First-principles data

Co$_4$CdIn$_3$ (space group P4/mmm, No. 123) / GGA-PBEsol / density of electronic states g(E) within roughly 0.2 eV on either side of the Fermi level 0.630 states/eV per atom / Hill-averaged shear modulus G$_H$ 66.87 GPa / VRH-averaged elastic modulus E 175.0 GPa / c$_{11}$ 201.8 GPa / c$_{12}$ 131.3 GPa / c$_{13}$ 124.2 GPa
MoPt$_5$Cu$_4$ (space group P4/mmm, No. 123) / PET-OMat-S (machine-learned potential) / formation energy from the elements -0.19 eV atom⁻¹